DFT results

Crystal & Case & Theory & Remark & Segregation energy from the film's middle (negative if favorable) [eV per Ba] \\
\hline
free-standing (-111) slab of monoclinic (P21/c) ZrO$_2$ with 6 cation layers & clean surfaces, 1 Ba substituting for Zr and 1 O vacancy per 44 Å² cell, dopants in the surface cation layer & r²SCAN on r²SCAN+rVV10 geometries & the same calculation in r2SCAN+rVV10 missed its lab check & -2.892 \\
free-standing (001) slab of monoclinic (P21/c) Hf$_{0.5}$Zr$_{0.5}$O$_2$ with 6 cation layers & 2×1 cell with Hf and Zr in alternating planes, unpassivated surfaces, 1 Ba replacing Hf and 1 O vacancy per 53-Å² cell, dopants in cation layer 2 counted from the side with the lower vacuum level before doping & one-shot HSE06 on r²SCAN+rVV10 orbitals and geometries & the same calculation in r2SCAN+rVV10 missed its lab check & -1.233 \\